DFT results

Within r2SCAN+rVV10, the 180° domain wall on (21-30) in wurtzite GaP (an IDB* with a kink every 2½ cells, whose step moves those kinks, at +3% biaxial strain across the polar axis) is found to have a Ga mean bond length (domain interior) of 2.394 Å, a mean Ga bond length at the domain wall of 2.392 Å and a mean Ga bond length at the transition state for domain-wall motion of 2.388 Å.